Task: estimate the r2SCAN+D3(BJ)-ATM result for the rhombohedral Al2 As5 B1 In2 (11$\bar{2}$0) surface in R3m (d$_{slab}$ = 4.0 Å).
Answer: ionisation energy 5.44 eV